Computed values

Compound, Symmetry, Case, Theory, Remark, Result
Ga4AlN4As, R3m, -, r2SCAN, -, formation energy -0.50 eV per atom
GaAl3BP5, R3m, +2% biaxial strain in the (0001) plane, PBEsol, -, lowest zone-center optical phonon frequency (negative if imaginary) 65.96 cm-1
ordered Mg0.5Hg0.5Se0.25Te0.75, P-4m2, -, PBEsol, without LO-TO splitting, highest optical phonon frequency at Γ 280 cm-1
SbGaF6, R-3, -, PBEsol, -, V/N 15.0 Å³/atom